First-principles data

| crystal | symmetry | functional | mass density [g/cc] | mean nearest-neighbor separation [Å] | lattice parameter a [Å] | avg. distance from Cd to its 6 NNs [Å] | avg. distance from Zn to its 6 NNs [Å] |
|---|---|---|---|---|---|---|---|
| ZnCd$_{3}$O$_{4}$ | Pm$\bar{3}$m, no. 221 | DFT-PBE | 7.479 | 2.348 | 4.697 | 2.348 | 2.348 |